Calculated properties

Formula; Symmetry; Case; Functional; Remark; Result
Ag₃Li₄NaS₄; P4̄3m, no. 215; +2% biaxial strain in the (001) plane; CHGNet 0.3.0 (machine-learned potential); -; "E(ε) − E(0) 1.568 meV per atom; mean biaxial stress (tension positive) 0.645 GPa"
cubic perovskite F₃KMg; Pm3̄m, no. 221; +3.6% biaxial strain in the (001) plane, other dimensions held; PBE; -; "E(ε) − E(0) 13.79 meV per atom; mean biaxial stress (tension positive) 4.759 GPa"
Ba₆GeN₂Te; P6̄m2, no. 187; -1% biaxial strain in the (0001) plane; PET-MAD-S 1.6 (machine-learned potential); -; "E(ε) − E(0) 1.428 meV per atom; mean biaxial stress (tension positive) -0.719 GPa"
Ge₃Si₃Sn₄; Imm2, no. 44; +1.5% uniaxial strain along [001]; GFN1-xTB (tight binding); -; "E(ε) − E(0) 0.855 meV per atom; σ (uniaxial, tension positive) 0.714 GPa"
MgO₇Zn₆; C2/m, no. 12; -2.4% uniaxial strain along [010]; MACE-MPA-0+D3(BJ) (machine-learned potential); -; "E(ε) − E(0) 3.991 meV per atom; σ (uniaxial, tension positive) -5.406 GPa"
N₂NbZr; P4/mmm, no. 123; +2.4% biaxial strain in the (001) plane; PBE; doubtful; E(ε) − E(0) 22.89 meV per atom
Al₃As₃B₂P₂; R3m, no. 160; -1% biaxial strain in the (11-20) plane; MACE-MPA-0 (machine-learned potential); -; "E(ε) − E(0) 1.822 meV per atom; mean biaxial stress (tension positive) -1.561 GPa"
Bi2Se; P-3m1; +1.2% biaxial strain in the (10-10) plane; GFN1-xTB (tight binding); -; "E(ε) − E(0) -5.486 meV per atom; mean biaxial stress (tension positive) 0.488 GPa"